We ran ωB97M-V//r2SCAN+rVV10 on a neutral N atom on As's site in clean GaAs(111)A-2×2 (1.66 nm² cell) (remark: r2SCAN+rVV10 missed its lab check) and found that its E_seg, 6th → 2nd atomic layer (3-fold site), negative if favorable is -0.36 eV.